## Pm-3m NdZn(110) on P42/mnm ZnF2(100)
r2SCAN+rVV10 results
shortest distance across: 2.26 Å
interface dipole: -1.38 eV

## α-Bi<sub>2</sub>Ti<sub>4</sub>O<sub>11</sub>(201)/trigonal SnSe<sub>2</sub>(0001) interface
r2SCAN+rVV10 results
work of separation: 0.32 J/m²
shortest distance across: 2.93 Å
interface dipole: 0.32 eV

## BP(001) with a Lu overlayer
r²SCAN results
interface energy: -0.77 J/m²

## 6H-SiC(0001) with a RuGa overlayer
r2SCAN with HSE06 band edges results
remark: this method failed its lab check
electron barrier: 1.05 eV
hole barrier: 1.86 eV